First-principles data

Ti3Se [Cmcm] / DFT (r2SCAN) / volume per atom: 16.3 Å3/atom
W2AlC [P63/mmc], (10-10)-plane biaxial strain: -2.25%, cell clamped out of plane / DFT (r2SCAN) / lowest optical-branch frequency at the BZ center (negative for an imaginary mode): 63.96 cm^-1
B2 rhodium aluminide, (110)-plane biaxial strain: -3%, cell clamped out of plane / DFT (r2SCAN) (remark: without LO-TO splitting) / top zone-centre optical mode: 352 cm^-1
BaSrCa2Sb2O [I4mm], biaxially strained by -3.6% in the (001) plane / hybrid DFT (HSE06) / calculated minimum vertical band gap: 1.084 eV / energy relative to the unstrained structure: 26.78 meV atom⁻¹ / half-trace of the in-plane stress tensor (compression negative): -4.273 GPa
Ti2PdZn [I4/mmm] / vdW-DF3-opt1 / volume per atom: 14.9 Å3/atom
vanadium monoxide (VO) [P4/nmm], under +0.75% shear between [100] and [001] / MACE-MPA-0 (machine-learned potential) (remark: doubtful: it relaxed to a cell whose proportions differ from the given one's by over 8%) / energy relative to the unstrained structure: 0.109 meV atom⁻¹ / shear component of the stress tensor: 0.389 GPa
In5Ga2Sb7 [I-4m2] / DFT (PBEsol) / volume per atom: 32.8 Å3/atom
CaCuPtSi2 [I-4m2] / vdW-DF3-opt1 / volume per atom: 16.6 Å3/atom
RbLi2ScP2 [P-3m1] / DFT (r2SCAN) / calculated minimum vertical band gap: 1.335 eV
CsAlSbH [R3m] / DFT (PBEsol) (remark: doubtful: two programs disagree under PBEsol) / CBM effective mass: 0.30 mₑ
Cd3In3P3SeS2 [Cm] / MACE-MPA-0 (machine-learned potential) / bulk modulus B: 56 GPa
Ag2PbI4 [C2/m] / LAK (remark: doubtful: it includes the strain energy of another functional's geometry) / E_form: -0.72 eV per atom
In5Al2As4Bi3 [R3m], in the In5Al2As4Sb3 lattice / hybrid DFT (HSE06) / calculated energy gap: 0.00 eV
Zn2In [Pmmn] / AM05+SOC (remark: doubtful: it includes the strain energy of another functional's geometry) / E_form: 0.14 eV per atom
Ga3SiCN3 [Pm] / PBEsol on HSE06 bands+SOC / directionally averaged electron mobility at 300 K: 1036 cm²/Vs / orientation-averaged mobility of holes at 300 K: 115.9 cm²/Vs
Sr3Sn2O7 [Cmmm] / AM05 / directionally averaged hole effective mass (harmonic mean): 1.107 mₑ
Cd3Cu2ZnO6 [C2] / DFT (PBEsol) / mean distance between the copper site and the 4 closest atoms: 1.956 Å
SiGe [P-6m2] / RPA@r²SCAN / energy relative to zinc blende: 16.07 meV atom⁻¹
Fe3Ga [Immm], uniaxial strain ∥ [010]: -1% / DFT (r2SCAN) / DOS near E_F (about ±0.2 eV): 0.489 states/eV per atom / mean Fermi velocity ⟨v_F⟩: 4.608 10⁵ m/s / spin polarisation of the electronic states near the Fermi level: -36.96 % / maximum local spin moment: 2.728 Bohr magnetons / energy relative to the unstrained structure: 0.717 meV atom⁻¹ / uniaxial tensile stress (negative in compression): -1.785 GPa; vs experiment: unstrained Fe3Ga (Fm-3m): ordered moment 1.5 μB (for Fe, 298 K, site A)
Ca2MgO3 [Immm], at 3 gigapascals / DFT (LDA) / calculated minimum vertical band gap: 4.364 eV
Li2TlI3 [P-4m2] / DFT (LDA) / Voigt–Reuss–Hill shear modulus: 5.91 GPa / modulus of elasticity (Hill average): 16.17 GPa / elastic stiffness c11: 35.03 GPa / elastic stiffness c12: 11.62 GPa / elastic stiffness c13: 15.01 GPa
IrBiSe [P213] / PET-MAD-S 1.6 (machine-learned potential) / direction-averaged lattice contribution to the thermal conductivity at 300 K: 14.03 W/m-K / isotopically pure lattice thermal conductivity κ_pure at 300 K, averaged over x, y and z: 14.12 W/m-K
VIr [Pm-3m] / LAK / DOS near E_F (about ±0.2 eV): 0.860 states/eV per atom / mean Fermi velocity ⟨v_F⟩: 4.303 10⁵ m/s / spin polarisation of the electronic states near the Fermi level: 85.32 % / maximum local spin moment: 1.441 Bohr magnetons
Hf5TiS6 [P-62m], biaxially strained by -1% in the (0001) plane / DFT (PBEsol) / DOS near E_F (about ±0.4 eV): 0.155 states/eV per atom / energy relative to the unstrained structure: 2.740 meV atom⁻¹ / half-trace of the in-plane stress tensor (compression negative): -2.622 GPa
SnSi2 [I41/amd], in the GeSi2 lattice / SCAN / DOS near E_F (about ±0.2 eV): 0.020 states/eV per atom
Sn3Zn2SeSTe3 [Cm] / optB88-vdW / CBM effective mass: 0.36 mₑ
Mg2InGa3O8 [R-3m] / DFT (PBEsol) / E_form: -2.12 eV per atom
Ca2PdAgP2 [P-6m2], in the Ca2PdCuP2 lattice / hybrid DFT (HSE06) / calculated energy gap: 0.00 eV
Sn5STe4 [C2/m] / hybrid DFT (HSE06) (remark: doubtful: the gap is so narrow that the bands may be crossed or inverted) / calculated energy gap: 0.13 eV
CaLa2Hg3 [P4/mmm] / WC / E_form: -0.63 eV per atom
potassium monoxide (K2O) [Pnma] / DFT (LDA) / calculated energy gap: 2.15 eV
Cd2Ge2PAs3 [C2] / PET-OMAD-S (machine-learned potential) / volume per atom: 24.2 Å3/atom